Calculated properties

| Formula | Space group | Functional | Theoretical widest DOS gap near the Fermi level E_F [eV] | Theoretical HOMO-LUMO gap [eV] |
|---|---|---|---|---|
| In3Ga3S2Se4 | P3m1 | HSE06+D3(BJ) | 0.891 | 0.891 |
| calcium hafnium nitride CaHfN2 | R-3m | HSEsol | 1.321 | 1.321 |